Simulation summary

Task: estimate the r2SCAN result for B3 BeS.
Answer: one-dimensional r.m.s. amplitude of vibration of beryllium atoms at 0 K 0.065 Å and one-dimensional r.m.s. amplitude of vibration of sulfur atoms at 0 K 0.046 Å

Q: What does r²SCAN+U give for MgV4O10 in P-1?
A: The one-dimensional r.m.s. amplitude of vibration of magnesium atoms at 0 K is 0.052 Å, the one-dimensional r.m.s. amplitude of vibration of vanadium atoms at 0 K is 0.038 Å and the one-dimensional r.m.s. amplitude of vibration of oxygen atoms at 0 K is 0.058 Å.

Task: estimate the r²SCAN+U result for CrSnMoO6 in P42nm.
Answer: one-dimensional r.m.s. amplitude of vibration of chromium atoms at 0 K 0.035 Å, one-dimensional r.m.s. amplitude of vibration of tin atoms at 0 K 0.029 Å, one-dimensional r.m.s. amplitude of vibration of molybdenum atoms at 0 K 0.030 Å and one-dimensional r.m.s. amplitude of vibration of oxygen atoms at 0 K 0.052 Å

Q: What does r²SCAN+rVV10 give for Rb2AgPS4 in P-1?
A: The one-dimensional r.m.s. amplitude of vibration of rubidium atoms at 0 K is 0.057 Å, the one-dimensional r.m.s. amplitude of vibration of silver atoms at 0 K is 0.055 Å, the one-dimensional r.m.s. amplitude of vibration of phosphorus atoms at 0 K is 0.050 Å and the one-dimensional r.m.s. amplitude of vibration of sulfur atoms at 0 K is 0.060 Å.

Task: estimate the r2SCAN result for Ba3Cu2Sc2O5S2 in I4/mmm.
Answer: one-dimensional r.m.s. amplitude of vibration of barium atoms at 0 K 0.037 Å, one-dimensional r.m.s. amplitude of vibration of copper atoms at 0 K 0.061 Å, one-dimensional r.m.s. amplitude of vibration of scandium atoms at 0 K 0.039 Å, one-dimensional r.m.s. amplitude of vibration of oxygen atoms at 0 K 0.061 Å and one-dimensional r.m.s. amplitude of vibration of sulfur atoms at 0 K 0.054 Å

Task: estimate the r2SCAN result for BaSi7N10 in Pc.
Answer: one-dimensional r.m.s. amplitude of vibration of barium atoms at 0 K 0.043 Å, one-dimensional r.m.s. amplitude of vibration of silicon atoms at 0 K 0.038 Å and one-dimensional r.m.s. amplitude of vibration of nitrogen atoms at 0 K 0.051 Å

Q: What does r2SCAN give for Ge3Si2O(PO4)6 in P-31c?
A: The one-dimensional r.m.s. amplitude of vibration of germanium atoms at 0 K is 0.034 Å, the one-dimensional r.m.s. amplitude of vibration of silicon atoms at 0 K is 0.040 Å, the one-dimensional r.m.s. amplitude of vibration of phosphorus atoms at 0 K is 0.038 Å and the one-dimensional r.m.s. amplitude of vibration of oxygen atoms at 0 K is 0.058 Å.

Task: estimate the r2SCAN result for orthorhombic BaF2 in Pnma.
Answer: one-dimensional r.m.s. amplitude of vibration of barium atoms at 0 K 0.038 Å and one-dimensional r.m.s. amplitude of vibration of fluorine atoms at 0 K 0.070 Å

Q: What does r2SCAN give for Li3VO4 in Pmn21?
A: The one-dimensional r.m.s. amplitude of vibration of lithium atoms at 0 K is 0.082 Å, the one-dimensional r.m.s. amplitude of vibration of vanadium atoms at 0 K is 0.039 Å and the one-dimensional r.m.s. amplitude of vibration of oxygen atoms at 0 K is 0.059 Å.

Task: estimate the r2SCAN result for V3N2 in R-3c.
Answer: one-dimensional r.m.s. amplitude of vibration of vanadium atoms at 0 K 0.037 Å and one-dimensional r.m.s. amplitude of vibration of nitrogen atoms at 0 K 0.049 Å

Q: What does r2SCAN give for Ba3Hf2ZrO9 in P-3m1?
A: The one-dimensional r.m.s. amplitude of vibration of barium atoms at 0 K is 0.037 Å, the one-dimensional r.m.s. amplitude of vibration of hafnium atoms at 0 K is 0.026 Å, the one-dimensional r.m.s. amplitude of vibration of zirconium atoms at 0 K is 0.031 Å and the one-dimensional r.m.s. amplitude of vibration of oxygen atoms at 0 K is 0.062 Å.

Q: What does r2SCAN give for ordered Sc0.125Ga0.875N in Cm?
A: The one-dimensional r.m.s. amplitude of vibration of scandium atoms at 0 K is 0.040 Å, the one-dimensional r.m.s. amplitude of vibration of gallium atoms at 0 K is 0.035 Å and the one-dimensional r.m.s. amplitude of vibration of nitrogen atoms at 0 K is 0.049 Å.